MoLaO<sub>3</sub> (Pnma) (temperature: 300) was studied in Boltzmann equation in r2SCAN+U (remark: without scattering by spins), where its average κ<sub>lat</sub> (r2SCAN+U, 300 K) equals 5.20 W m-1 K-1, its minimum over directions of the lattice thermal conductivity κ<sub>l</sub> at 300 K from Boltzmann transport using r2SCAN with a Hubbard U correction equals 4.95 W m-1 K-1 and its κ<sub>lat</sub> anisotropy ratio (max/min) at 300 K from BTE calculations using r2SCAN with a Hubbard U correction equals 1.08.